Computed values

Pd2CuZn (space group P4/mmm) by DFT (r2SCAN) → unscreened Drude plasma energy 5.34 eV, unscreened plasma energy (minimum over polarisation directions) 5.25 eV, LSPR quality factor −ε′/ε″ (λ = 633 nm) 0.45, percentage of solar radiation absorbed by an opaque slab 37 %, daylight transmittance of a 10 nm film 27 %, hyperbolic spectral bandwidth Δ(ħω) 0.00 eV
Rb2GdF6 (space group P-62m) by DFT (r2SCAN) → unscreened Drude plasma energy 0.71 eV, unscreened plasma energy (minimum over polarisation directions) 0.31 eV, lowest volume plasmon energy E_p 0.89 eV, width of the transparency window above the plasmon 0.01 eV, percentage of solar radiation absorbed by an opaque slab 89 %, daylight transmittance of a 10 nm film 99 %
ScPd2Ag (space group P4/mmm) by DFT (r2SCAN) → unscreened Drude plasma energy 2.64 eV, unscreened plasma energy (minimum over polarisation directions) 2.42 eV, lowest volume plasmon energy E_p 9.21 eV, percentage of solar radiation absorbed by an opaque slab 42 %, daylight transmittance of a 10 nm film 13 %, hyperbolic spectral bandwidth Δ(ħω) 0.00 eV
Fe4Pd5Au (space group P4/mmm) by DFT (r2SCAN) → unscreened Drude plasma energy 6.34 eV, unscreened plasma energy (minimum over polarisation directions) 5.68 eV, LSPR quality factor −ε′/ε″ (λ = 633 nm) 0.40, percentage of solar radiation absorbed by an opaque slab 34 %, daylight transmittance of a 10 nm film 23 %, hyperbolic spectral bandwidth Δ(ħω) 0.00 eV
Sr10Al4Si6O (space group Immm) by DFT (r2SCAN) → unscreened Drude plasma energy 1.28 eV, unscreened plasma energy (minimum over polarisation directions) 0.22 eV, lowest volume plasmon energy E_p 11.96 eV, percentage of solar radiation absorbed by an opaque slab 62 %, daylight transmittance of a 10 nm film 33 %, hyperbolic spectral bandwidth Δ(ħω) 0.25 eV
rock-salt SnAs (space group Fm-3m) by DFT (r2SCAN) → unscreened Drude plasma energy 8.79 eV, lowest volume plasmon energy E_p 16.07 eV, interband absorption edge 1.07 eV, LSPR quality factor −ε′/ε″ (λ = 633 nm) 0.36, percentage of solar radiation absorbed by an opaque slab 25 %, daylight transmittance of a 10 nm film 9 %
NdOs4P12 skutterudite by DFT (r2SCAN) → unscreened Drude plasma energy 1.68 eV, lowest volume plasmon energy E_p 20.86 eV, percentage of solar radiation absorbed by an opaque slab 60 %, daylight transmittance of a 10 nm film 31 %, interband ε_2 averaged over 800–2500 nm 7.4
SrMgGe2 (space group Pnma) by DFT (r2SCAN) → unscreened Drude plasma energy 2.34 eV, unscreened plasma energy (minimum over polarisation directions) 1.59 eV, lowest volume plasmon energy E_p 13.22 eV, percentage of solar radiation absorbed by an opaque slab 54 %, daylight transmittance of a 10 nm film 30 %, hyperbolic spectral bandwidth Δ(ħω) 0.00 eV
Cr2NiRh5 (space group I4/mmm) by DFT (r2SCAN) → unscreened Drude plasma energy 6.43 eV, unscreened plasma energy (minimum over polarisation directions) 6.27 eV, lowest volume plasmon energy E_p 9.24 eV, LSPR quality factor −ε′/ε″ (λ = 633 nm) 0.33, percentage of solar radiation absorbed by an opaque slab 28 %, daylight transmittance of a 10 nm film 12 %
BaCd2F7 (space group I4/mmm) by DFT (r2SCAN) → unscreened Drude plasma energy 1.06 eV, unscreened plasma energy (minimum over polarisation directions) 0.95 eV, lowest volume plasmon energy E_p 1.39 eV, width of the transparency window above the plasmon 8.42 eV, percentage of solar radiation absorbed by an opaque slab 84 %, daylight transmittance of a 10 nm film 96 %
RhP2 (space group Pnnm) by DFT (r2SCAN) → unscreened Drude plasma energy 3.65 eV, unscreened plasma energy (minimum over polarisation directions) 3.09 eV, lowest volume plasmon energy E_p 0.98 eV, interband absorption edge 1.23 eV, width of the transparency window above the plasmon 0.24 eV, percentage of solar radiation absorbed by an opaque slab 59 %
TiPtZn (space group P63/mmc) by DFT (r2SCAN) → unscreened Drude plasma energy 3.85 eV, unscreened plasma energy (minimum over polarisation directions) 3.54 eV, lowest volume plasmon energy E_p 12.59 eV, LSPR quality factor −ε′/ε″ (λ = 633 nm) 0.18, percentage of solar radiation absorbed by an opaque slab 37 %, daylight transmittance of a 10 nm film 18 %